Computed values

| Crystal | Theory | Remark | low-frequency dielectric constant |
|---|---|---|---|
| amorphous Zr$_{0.53}$Y$_{0.33}$Hf$_{0.14}$O$_{1.245}$N$_{0.393}$ | r²SCAN | a learned potential made the glass | 22.008 |
| amorphous Si$_{0.54}$Al$_{0.46}$O$_{0.867}$N$_{0.602}$ | r²SCAN | a learned potential made the glass | 7.155 |
| amorphous Si$_{0.88}$Zr$_{0.12}$O$_{0.412}$N$_{1.059}$ | r²SCAN | a learned potential made the glass | 9.080 |
| amorphous Ge$_7$Te$_{20}$Se$_{73}$ | r²SCAN | a learned potential made the glass | 15.723 |